Simulation summary

amorphous Hf62Si38 oxynitride with 41% N
functional: r2SCAN+rVV10
remark: a learned potential made the glass; this method failed its lab check; its conductivities tend to be low
Allen–Feldman (AF) thermal conductivity at T = 300 K: 0.703 W m⁻¹ K⁻¹
thermal diffusivity at 300 K: 0.305 mm²/s

amorphous 60.9SiO2-24.2Al2O3-14.9MgO (mol%)
functional: a learned potential
density ρ: 2.492 g cm⁻³
number of atoms per unit volume: 74.387 atoms/nm³
average cation CN: 4.181

amorphous 89.5SiO2-10.5Al2O3 (mol%)
functional: HSE06
remark: a learned potential made the glass
calculated band gap including tail states: 6.011 eV

amorphous Ti55Ta30Cu15
functional: r2SCAN
remark: a learned potential made the glass; some cells are partly ordered; this method failed its lab check
κ_tot(300 K): 5.09 W m⁻¹ K⁻¹
κel(300 K): 4.53 W m⁻¹ K⁻¹
phonon thermal conductivity at 300 K: 0.56 W m⁻¹ K⁻¹